Ni3Fe (space group I4/mmm) by PBE (remark: doubtful: it includes the strain energy of another functional's geometry) → total-energy difference E − E_P2/m -39.68 meV/atom